First-principles data

According to r2SCAN, CsCrS2 [No. 71] (opposite spins on successive (001) layers) has a crystal density of 3.334 g/cm^3 and a ⟨d_NN⟩ of 2.597 Å.
As measured, unstrained UCoGa5 (P4/mmm) has a band gap of 0 eV (a metal, no gap). At the WC level, UCoGa5 [No. 123] ((001)-plane biaxial strain: +1.5%, cell clamped out of plane) shows a computed energy band gap of 0.00 eV.